compound  system  functional  remark  ¹⁷O NMR quadrupolar coupling parameter C_Q [MHz]
low-density a-InGaZnO₄ model with ρ = 4.75 g·cm⁻³  O atom (bonded to 2 In and 2 Zn; 2.89 Å from the defect) at an O vacancy (charge 0; the missing O was bonded to 2 In, 1 Ga and 1 Zn; nearest metals Zn at 1.8 Å, Ga at 1.9 Å, In at 2.6 Å, In at 2.6 Å and Ga at 3.3 Å)  LAK on r2SCAN geometries  such values missed their lab check; a learned potential made the glass  -2.74